| Formula | Space group | Case | Functional | Remark | Result |
|---|---|---|---|---|---|
| *HCOOH → *COOH + *H on N(CH₃)₂*-precovered Mo(110), 4.5 N(CH₃)₂* nm⁻² | - | in-plane cell area 1.12 nm² | harmonic transition-state theory on r2SCAN+rVV10//rev-vdW-DF2 | the same calculation in rev-vdW-DF2 missed its lab check on clean surfaces' barriers; the layer rearranges into a higher form than its reference, and a lower one may exist; any barrier to entering the layer is left out | decadic logarithm of the reactive sticking coefficient at 300 °C in the absence of blocking by the layer 0.0 |
| a-SiO₂ terminated by OH at an areal density of 4.1 nm⁻² | - | band of the Si-O stretch of OH bonded to Si (mixed with the motion of the slab's own bonds; 4 modes per cell) at the reacting site before the step O-H* + SiMe3(NC4H8) → O-SiMe2(NC4H8)* + CH4, in-plane cell area of 1.5 nm² | r2SCAN+rVV10 | not checked against measurements; one small patch, and a learned potential made the glass | integrated IR absorption intensity per cell, polarised along the surface normal 240 km/mol |
| diamond(111), with one H on each top C atom, after adsorbing 6.8 HF per nm² | - | surface area of 0.88 nm² per cell | HSE06//r2SCAN+rVV10 | a rebuilt layer, which a real surface needn't reach; r2SCAN+rVV10 missed its lab check on level shifts | vacuum-level shift ΔE_vac from the unmodified surface, with the slab-interior potential as reference 0.97 eV |
| hexagonal IrAl₃ | P6₃/mmc | Na₃As-type phase, under pure shear stress on (112̄0) along [11̄00] | r²SCAN | this method missed its lab check | ideal shear strength (first maximum of the true stress) 8.68 GPa; normalized ideal shear strength τ_max/G 0.226 |
| hexagonal La2O3 | P-3m1 | Al on La's site next to interstitial H, charge +1, C1 but nearly Cs symmetry, local vibrational mode: the 6th highest of 7 | r²SCAN | - | fractional contribution of the defect's aluminum atom to the kinetic energy of the mode 0.25; kinetic energy distribution (KED) fraction for the more strongly contributing of 2 O atoms located 1.79 Å from the defect Al 0.20; proportion of the vibrational mode's kinetic energy carried by an O neighbour 1.79 Å away from the Al of the defect (lesser share of 2 such neighbours) 0.20; kinetic energy distribution (KED) fraction for the more strongly contributing of 2 O atoms located 1.80 Å from the defect Al 0.10; fractional contribution of the defect's hydrogen atom to the kinetic energy of the mode 0.09; proportion of the vibrational mode's kinetic energy carried by an O neighbour 1.80 Å away from the Al of the defect (lesser share of 2 such neighbours) 0.07 |
| a single Ni adatom on Al(110) | - | - | RPBE | the same calculation in r2SCAN+rVV10 missed its lab check on metal adatoms; the adatom is metastable, as it's lower once it enters or rearranges the surface | E_ads (vs. isolated atom, negative = bound) -4.732 eV |
| the reaction N(CH3)2* → CH3NCH2* + H* on Si-terminated NbSi2(10-12) precovered with 5.9 N per nm² | - | 1.53 nm² cell | r2SCAN+rVV10//rev-vdW-DF2 | not checked against measurements; the surface itself rearranges; the layer rearranges into a lower form than its reference; the layer has a lower arrangement that the search missed | reaction energy with each species adsorbed separately -0.13 eV |
| bare cubic TaN(100), distorted | - | Hf atom (bonded to 4 I, and to N of the surface) of intact adsorbed HfI4, coverage 0.65 per nm² | RPBE ΔSCF on r2SCAN+rVV10 geometries | its lab check passed, but had no case like this; the thin slab distorts; the surface is metastable, as it has a lower form; the slab is probably too thin, so it may be 0.4 eV off; its calibration, in a metal, may not carry over; less sure for a transition metal in a compound | E_B(Hf 4f7/2) (E_F = 0, calibrated to one experimental line) 15.30 eV |
| Zr–O bond cleavage in Zr(OH)F₂-OZr(OH)₃ (a cluster model of ZrO₂) by H₂O₂ in aqueous solution with the reagent's O–O bond left intact | - | explicit solvation by 3 further H2O, 1 mol dm⁻³ etchant, mechanism in which the metal first coordinates the new ligand | B3LYP-D4/C-PCM | this method missed its lab check; the metal has fewer neighbors than in many solids, so may react far more easily than its film; the metal may hold too few waters; ωB97M-V's barriers on metals are below measured ones; forms with a further bridge, which can be much lower, were left out | Gibbs energy change at 25 °C on going from the structure at the foot of the ωB97M-V barrier to the one at its top 54.4 kJ mol⁻¹ |
| pristine GaSb(110) surface | - | etch step (*Sb)2GaF → the surface without it + GaF(g) (GaF leaving; once the site has reacted with 1 HF), surface area of 1.58 nm² per cell | r2SCAN+rVV10 | not checked against measurements; it's only for a move to another site | reaction energy to the adsorbed products, before desorption 0.63 eV |
| trigonal Ta₂C | P3̄m1 | V_C–O complex, O coordinated by 6 Ta | r²SCAN | - | smallest ħω of the three localized O modes in a rigid host lattice 47 meV; ħω_2 of O in the frozen host (ω_1 ≤ ω_2 ≤ ω_3) 50 meV; highest of the three localised-mode energies of oxygen (frozen host) 50 meV |
| the reaction CH2C* → CH2* + C* on Al/Ru-terminated RuAl(110) | - | - | harmonic transition-state theory on RPBE//rev-vdW-DF2 | - | lg(k_fwd/s⁻¹) at 200 °C -5.6; lg(k_fwd/s⁻¹) at 300 °C -2.4; lg(k_fwd/s⁻¹) at 400 °C -0.1; common logarithm of the rate constant of the back reaction in s⁻¹ per site, at 300 °C and unit coverages -0.9 |
| *CH₃OH → *CH₃O + *H on CH₂CHCH₂*-precovered Ir(111), 2.9 CH₂CHCH₂* nm⁻² | - | in-plane cell area 1.03 nm² | r2SCAN+rVV10//rev-vdW-DF2 | the same calculation in rev-vdW-DF2 missed its lab check on clean surfaces' barriers; any barrier to entering the layer is left out | E_TS relative to the gas-phase reactant -0.12 eV |
| a-In–Ga–Zn–O with cation ratio In:Ga:Zn = 2:1:2 | - | Zn atom (bonded to 4 O; 3.61 Å from the defect) at an O vacancy (charge +2; the missing O was bonded to 3 In and 1 Zn; nearest metals Zn at 2.0 Å, In at 2.2 Å, In at 2.6 Å, Zn at 2.8 Å and In at 3.2 Å) | LAK on r2SCAN geometries | such values missed their lab check; a learned potential made the glass | C_Q (e²qQ/h) of ⁶⁷Zn -16.0 MHz |
| beta-Ga2O3 | C2/m | Cd on Ga's site, on the Ga site with 6 O neighbours at a mean 2.00 Å, net spin 1 μB at charge 0 and 0 μB at charge -1 | DD-r2SCAN | - | ΔQ (0/-1) 2.52 amu^½ Å; largest atom displacement on changing charge state, 0/-1 0.18 Å |
| Si dangling bond (backed by two Si and one Ge) with added SH near the interface of SiO2 on Si0.5Ge0.5(001) strained to Si | - | d_int = 0.8 Å (in Si₀.₅Ge₀.₅, from interface #2) | r²SCAN | one site in one model; the site was built around H, so may be tight; a lower structure may be missing; its depth differs with its charge; not checked against measurements | dissociation energy into the defect plus a free SH radical (positive if bound), charge 0 conserved 2.48 eV; binding energy (positive if bound) relative to a free SH radical, Fermi level at the VBM of Si₀.₅Ge₀.₅ 2.48 eV; E_b relative to an isolated SH radical (positive if bound), E_F at midgap of Si₀.₅Ge₀.₅ 2.47 eV; binding energy (positive if bound) relative to a free SH radical, Fermi level at the CBM of Si₀.₅Ge₀.₅ 2.26 eV |
| a-Ga-Zn-O (cation ratio Ga:Zn = 2:1) | - | Ga atom (with a share of the trapped electrons; neighbours O at 1.85, 1.90 and 1.94 Å; H at 1.94 Å; nearest metal Ga at 2.45 Å; 1.68 Å from the defect) at an O vacancy holding one H (charge -1; as H on metal; the missing O was bonded to 3 Ga; nearest metals Ga at 1.7 Å, Ga at 1.8 Å, Ga at 2.2 Å, Zn at 2.9 Å and Ga at 3.1 Å) | r²SCAN | such values missed their lab check; a learned potential made the glass; metals trap two of the electrons | ⁷¹Ga quadrupole coupling C_Q (eQV_zz/h) -23.1 MHz; asymmetry parameter η of the electric field gradient tensor 0.47 |
| hydrolytic cleavage of the germanium–silicon bond of the SiGe model compound GeH(OH)₂-SiH₃ facilitated by aqueous NH₃ | - | plus 3 explicit H2O, etchant conc. 1 M, proceeding associatively | r2SCAN-D4/SMD//B3LYP-D4 | this method missed its lab check; the change with temperature is unreliable; ωB97M-V's barriers for Ge and SiGe are far above those from measured etch rates | log10 of the reaction rate per bond in 1/s from the Eyring equation at 80 °C with 1 M etchant -5.5 |
| Ti3SiC2 | P63/mmc | H trapped at a vacancy of C, H next to 6 Ti | r²SCAN | - | Bader charge on H -0.80 e; Bader atomic volume of hydrogen 7.3 Å^3 |
| cubic SiC | F4̄3m | tensile loading in the [211] direction, uniaxial stress state | PBEsol | - | tensile Cauchy stress σ at a strain of 15% 49.1 GPa; tensile Cauchy stress σ at a strain of 17.5% 50.7 GPa; tensile Cauchy stress σ at a strain of 20% 49.4 GPa |
| hydroxyl-covered (0001) face of alpha-Al₂O₃ bearing 15.3 bridged OH groups per square nanometre | - | N atom (bonded to 2 C and Ta; accepting an H bond from O; one of 3 alike) of intact adsorbed Ta(NtBu)(NMe2)3, at a coverage of 0.73/nm² | HSE06 ΔSCF on r2SCAN+rVV10 geometries | not checked against measurements | core-level N 1s binding-energy shift (relative to N bonded to 2 C and Ta in gaseous Ta(NtBu)(NMe2)3) -0.87 eV |
| SiO2 on Si0.75Ge0.25(001) strained to Si | - | Si dangling bond (backed by two Si and one Ge, a model of the Pb1 centre) near the interface, 1.0 Å into the Si0.75Ge0.25 from interface 1, total charge +1, reaction: Si-F → bare Si + F in a nearby bond | r²SCAN | one path at one site in one model; the bonds that change differ from those named; not checked against measurements | saddle-point energy vs. neutral passivated site plus a hole at E_V of Si₀.₇₅Ge₀.₂₅ 2.47 eV |
| V_Al near the interfaces of SiO₂ on polar-terminated Al₀.₂₅Ga₀.₇₅N | - | 1.4 Å into the Al0.25Ga0.75N from interface 2, the N face, (000-1), of Al0.25Ga0.75N against SiO2, at a site bonded to 4 N, Fermi level at the VBM of Al0.25Ga0.75N, against fcc Al | HSE06 | one site in one model; the defect moves or rebonds away from this site; includes a wider rearrangement of the stack; a hybrid's energy for a metal is a doubtful reference; not checked against measurements | formation energy, charge state +4 4.92 eV; formation energy, charge state +3 4.63 eV; formation energy, charge state +1 7.03 eV; formation energy, charge state 0 8.90 eV |
| Rh substituting for one Ru atom at a depth of 2.2 Å in Ru/Si-terminated RuSi(110) (CsCl structure) | - | - | RPBE on rescaled rev-vdW-DF2 geometries | the same calculation in rev-vdW-DF2 missed its lab check on pure metals | substitution energy of Rh for Ru relative to bulk Rh and bulk Ru -0.23 eV; segregation energy E_seg with respect to the same type of site at a depth of 4.2 Å (negative if this site is favoured) -0.15 eV |
| SiO₂/4H-SiC(112̄0) | - | C atom (bonded to 3 Si at 1.78 to 1.79 Å; 2.1 Å from the defect's centre; 3.5 Å into the 4H-SiC from the interface) at a Si vacancy (charge -3; spin moment 1 μB; 5.3 Å into the 4H-SiC from the interface) in a stack | PBEsol ΔSCF on HSE06 geometries | atoms' shifts narrowly missed their lab check; one small model of the interface; the mean of any spin-split line | change in the same atom's C 1s binding energy on introducing the defect -2.88 eV |
| bixbyite In₂O₃ | - | fluorine–hydrogen defect pair (Fᵢ–Hᵢ), total magnetization (μB): 1 for q = +1, 0 for q = 0 | HSE06 | such energies were too low in their lab check | photon energy of vertical emission on electron capture at charge +1, if radiative 1.30 eV |
| wurtzite GaN | P63mc | As on N's site next to B on Ga's site, net spin 1 μB at charge +1 and 0 μB at charge 0 | r²SCAN | from an extrapolated curve; such barriers missed their lab check, and real ones can be far lower | Marcus electron-capture barrier, q = +1 1.52 eV; height of the crossing point above the initial-state minimum in the configuration coordinate diagram, hole capture at q = 0 0.02 eV; Marcus barrier for hole capture in charge state 0 0.03 eV |
| pristine W(110) | - | Cl atom (in Cl2Nb; bonded to Nb, and to W of the surface; one of 2 alike) of reacted NbCl5 (split into Cl2Nb (on W) and 3 × Cl (on W)), at a coverage of 0.88/nm² | r2SCAN ΔSCF on r2SCAN+rVV10 geometries | not checked against measurements; other products may be lower | ΔE_B(Cl 2p3/2) + Φ(adsorbate-free surface), relative to the average over 5 Cl bonded to Nb in gaseous NbCl₅ -1.83 eV; initial-state part of the Cl 2p3/2 shift (relative to Cl bonded to Nb in gaseous NbCl5, a mean over 5 such atoms, after adding the adsorbate-free surface's work function) 0.33 eV; final-state (screening) part of the Cl 2p3/2 shift (relative to Cl bonded to Nb in gaseous NbCl5, a mean over 5 such atoms, after adding the adsorbate-free surface's work function) -2.16 eV |
| monoclinic HfO₂ | P2₁/c | hafnium-site boron (B_Hf), charge state +3, B relaxed off-center, resembling an interstitial–vacancy pair | PBEsol | - | on-site spring constant k_min of boron in the most compliant direction 11.2 eV/Å²; on-site force constant of B along the intermediate principal axis 32.5 eV/Å²; largest eigenvalue of the on-site force-constant matrix of B 44.3 eV/Å² |
| AlN(101̄0) with each surface Al terminated by one F and each surface N by one H | - | etch step *Al + *NH2 + HBr(g) → *Al-Br + NH3(g) (HBr turning NH2 into NH3; once the site has reacted with 1 HBr), simulation cell of 0.93 nm² | rev-vdW-DF2//r2SCAN+rVV10 | not checked against measurements; includes the relief of any strain from the step before; the reference surface relaxed to a lower form | reaction energy from separated reactants to separated products 0.47 eV; ΔE (separated reactants → adsorbed products) 2.41 eV |
| a free-standing (101) film of 6 cation layers cut from tetragonal (P42/nmc) Hf0.5Zr0.5O2 | - | indexed on a 3.6 × 3.6 × 5.2 Å cell, Hf and Zr in alternate planes, with 2 H2O taken up on each face, doped with 2 Y for Hf and 1 O vacancy per 45 Å² cell, dopants in the second cation layer at the face with the higher vacuum level before doping | r2SCAN+rVV10 | not checked against measurements | ECN_av(Y) 7.5; average nearest-neighbor bond length of Y 2.336 Å; average Bader charge of Y 2.26 e; Y–Y nearest-neighbour separation 3.56 Å; minimum Y–oxygen vacancy separation 4.01 Å; mean Δ(bond vector) far from dopants 0.06 Å |
| orthorhombic NiSi | Pnma | zinc atoms randomly occupying silicon lattice sites, defect-to-lattice-site ratio 6.2:100, corresponding to 12% of the silicon positions | PBEsol | a cell changed shape, which a film might not allow | r.m.s. atomic displacement √⟨u²⟩ relative to the lattice sites 0.11 Å; ε₁,max over all cells, relative to the perfect crystal at equal volume, ±2 points 5.3 % |